Calculations on the (11-20) surface of MnHgSe2 in R-3m (6.7 Å film) with HSE06 yield a near-Fermi-level density of states (DOS, window half-width ≈ 0.2 eV) of 0.184 states/eV per atom, a spin polarisation near the Fermi level of 77.85 % and a largest local magnetic moment (spin contribution) of 3.988 Bohr magnetons.

Calculations on the (1 1 0) facet of gadolinium pyrogermanate (Gd2Ge2O7) in C2/m (slab thickness = 11.1 Å) with PBEsol yield a specific surface energy of 0.86 J m-2.

With r2SCAN+D3(BJ), we obtain for the neutral point defect Li_i in CsNaPb2Br6 in R3 (30-atom supercell) a total magnetization of the cell of 1 Bohr magnetons and a largest local magnetic moment (spin contribution) of 0.520 Bohr magnetons.

With r2SCAN, we obtain for the point defect Cr_Nb in Nb2In in I4/mmm (sublattice concentration 1/18) an a-axis lattice constant of 3.475 Å, a lattice constant c of 9.497 Å, an average distance from the dopant site to its 14 nearest neighbors of 3.081 Å and a relative change in volume per atom of -1.126 %.

With r2SCAN, we obtain for the point defect As_P in MgNiP in P63/mmc (sublattice concentration 1/8) a near-Fermi-level density of states (DOS, window half-width ≈ 0.4 eV) of 0.465 states/eV per atom.

With rev-vdW-DF2, we obtain for Ba4MgZn3Ge4 in Imm2 (remark: doubtful: it includes the strain energy of another functional's geometry) a formation enthalpy of -0.51 eV per atom.

With r2SCAN, we obtain for the neutral point defect Ti_V (next to 4 Ir and 4 V) in TiV2Ir in F-43m (supercell size: 32 atoms, reference: pure elements) a defect formation energy of -0.13 eV.

Calculations on the (1 1 0) facet of Ag8In2Sn in C2/m (slab thickness = 8.1 Å) with LDA yield a near-Fermi-level density of states (DOS, window half-width ≈ 0.2 eV) of 0.349 states/eV per atom.

Calculations on the neutral point defect Vac_Al (6-fold site) in La3Ag2Al7 in R-3m (48-atom supercell) with HSE06 yield a near-Fermi-level density of states (DOS, window half-width ≈ 0.4 eV) of 0.374 states/eV per atom.

Calculations on the (0 0 1) facet of TaMoB in Cmcm (slab thickness = 4.7 Å) with rev-vdW-DF2 yield a work function φ of 4.36 eV.

Calculations on the point defect P_C (site 1 of 2) in Nb4AlC3 MAX phase (with 4.17% phosphorus) with PBEsol yield a near-Fermi-level density of states (DOS, window half-width ≈ 0.4 eV) of 0.331 states/eV per atom.

Calculations on the (1 0 0) facet of Mo3Al8 in C2/m (slab thickness = 9.0 Å) with r2SCAN yield a specific surface energy of 2.44 J m-2.

Calculations on LiAgCu16 in C2/m with PBEsol yield a formation enthalpy of 0.02 eV per atom.

With HSE12, we obtain for the (1 0 0) facet of Hf4ZrC2N3 in C2/m (slab thickness = 14.0 Å) a work function φ of 3.76 eV.

With LDA, we obtain for Ga5AlN6 in C222 a theoretical max. energy gap near EF of 2.280 eV and a theoretical ε(lowest unoccupied) − ε(highest occupied) of 2.280 eV.

With N12, we obtain for the (1 0 0) facet of SrMg2Ir2 in I4/mmm (slab thickness = 6.5 Å) a work function φ of 3.66 eV.